CuIrO4 in I41md was studied in GGA-PBEsol, where its volume per atom equals 10 Å³ per atom.

Within GGA-PBEsol, Zr3Hf2N4 in P-3m1 ((0001) in-plane biaxial strain of +1.5%) is found to have a volume per atom of 13 Å³ per atom.

SnPb5S6 in P2/m (at 1.5 GPa) was studied in GGA-PBEsol, where its volume per atom equals 25 Å³ per atom.

Sn4Pd3 in R-3m was studied in r²SCAN, where its volume per atom equals 21 Å³ per atom.